DFT results

Formula  Symmetry  Case  Method  Size of cubic forces relative to harmonic forces in per cent for classical thermal motion  Four-phonon percentage of the total scattering rate of heat-carrying phonons  Tunnelling contribution as a percentage of thermal conductivity
Na$_3$La$_9$O$_{27}$B$_8$  P-62m, No. 189  temperature: 600 K  r2SCAN  19  11  46
NiAl$_2$S$_4$ (nickel aluminum sulfide)  P4$_1$22, No. 91  temperature: 300 K  r2SCAN  17  3  4
La$_2$YScS$_6$ (lanthanum yttrium scandium sulfide)  P2$_1$/c, No. 14  temperature: 300 K  r2SCAN  18  15  15
Fe$_3$OF$_5$  C2/m, No. 12  temperature: 600 K  r²SCAN+U  29  15  25